DFT results

According to DFT-PBEsol, ordered GeS₀.₅Te₀.₅ (space group Cm, monoclinic) ([010] axis strained uniaxially by -3%) has an E_strain of 5.526 meV/atom and a longitudinal stress in uniaxial tension (+) or compression (−) of -2.526 GPa.

According to PET-MAD-S 1.6 (machine-learned potential), AlTaO4 (space group Pbcn) (+1% biaxial strain in the (001) plane, other dimensions held) has an E_strain of 3.543 meV/atom and a mean biaxial stress (tension positive) of 5.563 GPa.

At the EAM (force field) level, Mo₂Pt₃Pd (space group Pmm2, orthorhombic) (+1% equibiaxial strain in (001)) shows an E_strain of 2.374 meV/atom and a mean biaxial stress (tension positive) of 2.427 GPa.

According to DFT-PBEsol, InGa₅SbAs₅ (space group P3m1, trigonal) (-1% equibiaxial strain in (0001)) has an E_strain of 2.330 meV/atom and a mean biaxial stress (tension positive) of -1.440 GPa.

At the PET-OMat-S (machine-learned potential) level, a free-standing 2D crystal of VSSe (isotropic in-plane strain of +1%) shows an E_strain of 1.963 meV/atom and an average in-plane stress σ2D (+ tensile, − compressive) of 1.034 N/m.

At the rigid-ion Morse (force field) level, B1 zinc monoxide (+3% [110]/[001] shear strain) shows an E_strain of 3.143 meV/atom and a shear stress τ of 3.708 GPa.

According to DFT (LDA), ordered Mg₀.₂₅Zn₀.₇₅O (space group Cm, monoclinic) (+1.8% [010]/[100] shear strain) has an E_strain of 0.437 meV/atom and a shear stress τ of 0.703 GPa.

According to PBE+D3(BJ), TiS2 (space group P-3m1) (+3% biaxial strain in the (0001) plane) has an E_strain of 15.43 meV/atom and a mean biaxial stress (tension positive) of 4.682 GPa.